DFT results

γ-tungsten(VI) oxide, shear strain of +1.5% between the [010] and [001] directions | HSE06 (remark: doubtful: the cells may differ in a second way, such as a distortion that only some of them made, so their differences needn't come from the stated change) | shear stress: 0.985 GPa
wolframite-type magnesium tungsten oxide, -0.5% strain applied along the [010] axis | PET-OMAD-S+D3(BJ) (machine-learned potential) | energy relative to the unstrained cell: 0.123 meV/atom | uniaxial stress, positive in tension: -0.784 GPa